Calculations on MgScCu2 in Fm-3m with r²SCAN yield a volume of 16.0 Å^3/atom.
Calculations on Sr2Cd2In6O12Te in Fmm2 with r²SCAN (remark: doubtful: the cell and its end members may not have kept one structure) yield a mixing energy relative to Sr4In6O12Te and Cd4In6O12Te in the I-43m structure of 0.374 meV atom⁻¹.
With PBEsol, we obtain for La2PtGe (lanthanum platinum germanide) in No. 38 (remark: without LO-TO splitting) a highest phonon wavenumber at q = 0 (without LO–TO splitting) of 155 cm-1.
Calculations on N2 Se1 Ti2 in No. 164 with PET-OMat-S (machine-learned potential) yield a volume of 13.1 Å^3/atom.
Calculations on intermetallic ScNiAl2 in No. 63 with HISS yield an electronic DOS in a window of about ±0.2 eV centered on the Fermi energy of 0.309 states/eV per atom.
Calculations on K2ThBr6 (potassium thorium bromide) in No. 162 (uniaxial strain ε = -2% along [11-20]) with rVV10 yield a strain-induced change in total energy of 0.548 meV atom⁻¹ and a σ (uniaxial, tension positive) of -0.224 GPa.
Calculations on Ba2InSn3 in Cm with PBEsol yield a formation energy per atom of -0.60 eV atom⁻¹.
Calculations on hexagonal WSi2 in P6222 with SG4 yield a formation energy per atom of -0.46 eV atom⁻¹. Measurements on WSi2 (I4/mmm) find a formation enthalpy of -22.168 kcal/mol, or -0.32043 eV/atom (298 K).